First-principles data

crystal  space group  case  method  remark  result  experimental value
monoclinic Ba₃Sr(100) slab  C2/m  15.3 Å film  r2SCAN+D3(BJ)+SOC  -  density of states within about 0.2 eV of the Fermi level 1.527 states/eV per atom  -
tetragonal ZrCo₄P₂  P4₂/mnm  neutral V_{Zr}, 28-atom cell  GGA-PBEsol  -  density of states within about 0.4 eV of the Fermi level 1.074 states/eV per atom; net spin moment of the cell 0.000 μB; largest spin moment on one atom 0.000 μB  -
orthorhombic Ba₄Ga₃Ge  Pmm2  neutral V_{Ge}, 32-atom cell, from the pure elements  SOGGA11  doubtful: it includes the strain energy of another functional's geometry  defect formation energy 1.92 eV  -
zinc-blende AlP  -  Mo_{Al}, 1 in 27  r2SCAN meta-GGA  doubtful: the moment doesn't fit the electron count, so bands are partly filled on this k-mesh  calculated widest gap near the Fermi level 0.911 eV; calculated gap between filled and empty levels 0.000 eV  undoped AlP (F-43m): band gap 2.5 eV (0 K)
trigonal Rh₅Co₈Ni₃  P3m1  -  GGA-PBEsol  -  lattice constant a 2.569 Å; lattice constant c 32.53 Å  -
orthorhombic ZrSnTe₄  Imma  neutral Sn_{Te} (next to 1 Sn and 2 Zr), 24-atom cell  r2SCAN meta-GGA  -  density of states within about 0.4 eV of the Fermi level 0.363 states/eV per atom  -
tetragonal AgAlSnSe₄  I-4  I_{Se}, 1 in 20  DD-RSH-CAM  -  calculated widest gap near the Fermi level 1.194 eV; calculated gap between filled and empty levels 0.897 eV; net spin moment of the cell 1 μB; largest spin moment on one atom 0.194 μB  undoped AgAlSnSe4 (tetragonal): band gap 1.85 eV
trigonal TiCoSi  P31m  Lu_{Ti}, 1 in 9  GGA-PBEsol  -  density of states within about 0.4 eV of the Fermi level 0.703 states/eV per atom  -
rhombohedral ZnV₂O₄  R3m  neutral Vac_{O} (site 2 of 4), 28-atom cell  HSE03  -  calculated gap between filled and empty levels 1.257 eV; net spin moment of the cell 16 μB; largest spin moment on one atom 1.926 μB  -
trigonal Zr₃PtPd₂Al₃  P31m  Cu_{Pd}, 1 in 6  r2SCAN meta-GGA  -  density of states within about 0.4 eV of the Fermi level 0.627 states/eV per atom  -
monoclinic Zn₅Cd₃Hg₂Se₂Te₈  Pm  -  GGA-PBEsol  -  volume 29.7 Å³/atom  -
orthorhombic WCrB  Immm  -  optB86b-vdW  doubtful: it includes the strain energy of another functional's geometry  energy of formation -0.31 eV/atom  -
Sn3GeSi10  Cm  neutral H interstitial, 42-atom cell, from the pure elements  DFT-LDA  doubtful: it includes the strain energy of another functional's geometry  defect formation energy 0.59 eV  -
tetragonal Mg₂SSe  I-42d  I_{S}, 25% I  r2SCAN meta-GGA  -  lattice constant a 5.916 Å; lattice constant c 11.79 Å; mean distance from the doped site to its 4 nearest neighbours 2.989 Å; change in volume per atom 5.603 %  -
monoclinic Co₃Ag₂Cu₃  Cm  neutral V_{Cu} (next to 3 Ag, 5 Co and 4 Cu), 24-atom cell  PBEsol+DMFT  -  largest lasting moment of a d shell in the paramagnet 1.766 μB; largest instantaneous moment of a d shell 1.905 μB  -
hexagonal Sr₂Ga₃Al  P-6m2  Si_{Ga} (site 2 of 3), 1 in 12  GGA-PBEsol  doubtful  substitution energy -0.23 eV  -
tetragonal Hf₄CuSi  P4/mcc  neutral Oᵢ, 24-atom cell  LDA+U  -  density of states within about 0.4 eV of the Fermi level 0.860 states/eV per atom  -
Rh8Pt3  C2/m  Fe substituting for Rh (site 1 of 4), 1 in 24  r2SCAN meta-GGA  -  density of states within about 0.4 eV of the Fermi level 1.378 states/eV per atom; spin polarisation near the Fermi level 2.53 %; net spin moment of the cell 4.751 μB; largest spin moment on one atom 3.490 μB  -
tetragonal CoNi₂Zn  I4/mmm  Ir_{Co}, 1 in 8  r2SCAN+rVV10  -  density of states within about 0.4 eV of the Fermi level 0.770 states/eV per atom; spin polarisation near the Fermi level -57.81 %; net spin moment of the cell 21.43 μB; largest spin moment on one atom 2.007 μB  -
orthorhombic YGaCu₂O₄  Imm2  -  GGA-PBEsol  -  volume 13.0 Å³/atom  -
rhombohedral Sr₃Ca₅(11-20) slab  R-3m  8.0 Å film  optB88-vdW  -  work function 2.56 eV  -
tetragonal MgRh₄Ge₆  I-42m  -  optPBE-vdW  doubtful: it includes the strain energy of another functional's geometry  energy of formation -0.40 eV/atom  -
orthorhombic Y₃RhPd₂InSn₂  Amm2  -  HISS  -  calculated band gap 0.00 eV  -
Cd7ZnSeTe7  Cm  Sb substituting for Te (site 3 of 7), 1 in 21  r2SCAN meta-GGA  doubtful: the moment doesn't fit the electron count, so bands are partly filled on this k-mesh  net spin moment of the cell 0.556 μB; largest spin moment on one atom 0.125 μB  -
CoCu8  I4/mmm  (001) surface, 5.3 Å film  PBEsol+DMFT  -  largest lasting moment of a d shell in the paramagnet 1.791 μB; largest instantaneous moment of a d shell 1.905 μB  -
tetragonal SrLa₂S₂F₄(100) slab  I4/mmm  8.0 Å film  r2SCAN+SOC  -  surface energy 0.78 J/m2  -
tetragonal Zr₄CN₃(110) slab  P4/mmm  11.5 Å film  DFT-LDA  doubtful: it includes the strain energy of another functional's geometry  surface energy 1.89 J/m2  -
monoclinic ZrTe₂(010) slab  C2/m  11.6 Å film  GGA-PBEsol  -  surface energy 0.91 J/m2  -
Ba4Ta2O9  P63/m  Bi substituting for Ba (site 3 of 3), 1 in 8  r2SCAN meta-GGA  -  net spin moment of the cell 1 μB; largest spin moment on one atom 0.406 μB  -
HfZr4Se10  C2/m  -  rVV10  -  energy of formation -1.31 eV/atom  -
monoclinic V₁₁Ru  C2/m  Ti_{V} (site 1 of 5), 1 in 22  r2SCAN meta-GGA  -  substitution energy 0.38 eV  -
tetragonal RbKMgH₄  I4mm  -  GGA-PBEsol  -  elastic constant C33 36.60 GPa; elastic constant C44 12.21 GPa; Poisson's ratio (Hill average) 0.202; longitudinal speed of sound in a polycrystal 4.418 km/s; transverse speed of sound in a polycrystal 2.700 km/s; elastic Debye temperature 351.1 K  -